First-principles data

When 5-layer WS2 stacked as AbA BcB CaC AcA CaC (anion sites upper case, cation sites lower case) (site letters run upward through the stack, cations lowercase and anions uppercase) is calculated with rev-vdW-DF2 (remark: not checked against measurements; this method probably binds layers somewhat too strongly), the interlayer binding energy (per interface) is 22.71 meV/Å².

We ran rev-vdW-DF2 on an 8-layer WSe2 slab with the stacking sequence AbA BcB CaC AbA BcB CaC AbA BcB (site letters run upward through the stack, cations lowercase and anions uppercase) (remark: not checked against measurements; sensitive to the choice of valence shells) and found that its interlayer binding energy (per interface) is 22.52 meV/Å².